Simulation summary

| Formula | Case | Functional | Remark | Result |
|---|---|---|---|---|
| β-Si3N4(0001) with 6.0 Si-H and 6.0 NH per nm² | surface N atom (bonded to 3 Si; 1.6 Å below the surface's top heavy atom; one of 12 alike) | r2SCAN ΔSCF on r2SCAN+rVV10 geometries | its lab check passed, but had no case like this | N 1s core-electron binding energy (CEBE) relative to vacuum after calibration to a single measured line 401.50 eV |
| dehydrated amorphous SiO2 surface exposing strained silicon atoms and bearing 1.4 free OH groups per square nanometer | N atom (in C4H10N; bonded to 2 C, and to Si of the surface) of reacted SiH2(NEt2)2 (split into C4H12NSi (on O) and C4H10N (on Si)), coverage = 0.69/nm2 | r2SCAN ΔSCF on r2SCAN+rVV10 geometries | its lab check passed, but had no case like this; one small patch, and a learned potential made the glass; the surface is metastable, as it has a lower form; other products may be lower | N 1s core-level binding energy (CLBE, from the surface's pre-adsorption vacuum level, aligned to one measured peak) 403.89 eV |